crystal, space group, method, result
CdMn₂O₃, Immm, spin-polarised G₀W₀@HSE06 (with PBE+U's spin-orbit coupling added), "CBM spin splitting (G0W0+SOC, HSE06 starting point) 0.00 eV; G0W0(HSE06) quasiparticle gap including SOC 2.01 eV"
MgCoFe₄O₈, C2/m, spin-polarised G₀W₀@HSE06 (with PBEsol+U's spin-orbit coupling added), "CBM spin splitting (G0W0+SOC, HSE06 starting point) 0.74 eV; G0W0(HSE06) quasiparticle gap including SOC 2.56 eV; onset of unoccupied d states measured from E_C (G0W0+SOC, HSE06 starting point) 0.00 eV"
Li₂MnO₂, P3̄m1, spin-polarised G₀W₀@HSE06 (with PBE+U's spin-orbit coupling added), "CBM spin splitting (G0W0+SOC, HSE06 starting point) 0.00 eV; G0W0(HSE06) quasiparticle gap including SOC 5.56 eV; onset of unoccupied d states measured from E_C (G0W0+SOC, HSE06 starting point) 1.29 eV"